Computed values

| Crystal | System | Functional | Remark | Result |
|---|---|---|---|---|
| a Se vacancy with added O near the interface of amorphous Al2O3 on monolayer WSe2 | 1.6 Å into the monolayer WSe2 from interface 1 | r2SCAN+rVV10 | one site in one model; includes a wider rearrangement of the stack; an unsure charge correction; not checked against measurements | binding energy E_b referenced to an isolated O atom, positive for a bound state, with the defect charge unchanged at -2 7.57 eV; binding energy relative to a free O atom, positive if bound, Fermi level at the conduction-band bottom of 1L WSe2 7.31 eV |
| Si dangling bond (backed by two Si and one O) with added O near the interface of Al2O3 on Si(001) | depth 0.6 Å in the Si, lower (001) face against Al2O3, interface 2 | DFT-r2SCAN | one site in one model; the site was built around H, so may be tight; a lower structure may be missing; the passivant also bonds to other atoms; not checked against measurements | binding energy E_b referenced to an isolated O atom, positive for a bound state, with the defect charge unchanged at -1 7.76 eV; binding energy relative to an isolated O atom with the Fermi level at the Si valence band maximum (positive = bound) 7.47 eV; binding energy E_b with respect to a free O atom (E_F at Si mid-gap, E_b > 0 if bound) 7.76 eV; E_bind (isolated O atom reference, E_F = E_CBM(Si), > 0 if bound) 7.76 eV |
| a P vacancy with added O near the interface of Al2O3 on In-terminated InP(001) | 2.0 Å into the InP from interface 1, the upper cation-terminated (001) face of InP against Al2O3 | HISS | one site in one model; includes a wider rearrangement of the stack; not checked against measurements | binding energy E_b referenced to an isolated O atom, positive for a bound state, with the defect charge unchanged at +1 5.33 eV; binding energy E_b referenced to an isolated O atom, positive for a bound state, with the defect charge unchanged at 0 5.23 eV; binding energy E_b referenced to an isolated O atom, positive for a bound state, with the defect charge unchanged at -1 5.71 eV; binding energy relative to an isolated O atom (positive if bound) with the Fermi level at the valence band maximum of InP 5.05 eV; oxygen binding energy referenced to the isolated atom (Fermi energy at the center of the InP bandgap, positive if favorable) 5.33 eV; E_b vs. free O atom (E_F = E_c of InP, > 0 if bound) 5.71 eV |
| a Ge dangling bond (backed by three O) with added O near the interface of GeO2 on Ge(001) | 3.6 Å into the amorphous GeO2 from interface 2 | HISS | one site in one model; a nearby site is lower; a lower state of another sort isn't counted; the site was built around H, so may be tight; a lower structure may be missing; the passivant also bonds to other atoms; its rebonding leaves an atom further out short of a bond; not checked against measurements | binding energy E_b referenced to an isolated O atom, positive for a bound state, with the defect charge unchanged at 0 5.08 eV; binding energy E_b with respect to a free O atom (E_F at Ge mid-gap, E_b > 0 if bound) 5.08 eV |